Simulation summary

formula; symmetry; theory; calculated band gap [eV]; expt.
Rb3SeF; Pm-3m; HSE; 3.03; -
PF5; P63/mmc; evGW0; 14.15; -
K2Hg3F8; C2/m; HSE; 3.76; -
cubic perovskite LaAlO3; -; evGW0; 5.63; LaAlO3 (perovskite): band gap 5.6 eV (d-state bandgap)
Li2CeAs2; P-3m1; HSE; 1.19; -
GdV2O4; I41/amd; HSE; 1.12; -
Ti4ZnBi2; I4/mcm; r²SCAN+rVV10; 0.00; -
KO3; I4/mcm; HSE; 3.35; -